## tungsten diselenide [P63/mmc], 2H, (0001)[1-100] shear, all other stress components relaxed
r²SCAN+rVV10 results
gap between the layers (at 5.2% shear strain): 3.312 Å
gap between the layers (at 6.1% shear strain): 3.338 Å
gap between the layers (at 7% shear strain): 3.365 Å
gap between the layers (at 10.5% shear strain): 3.396 Å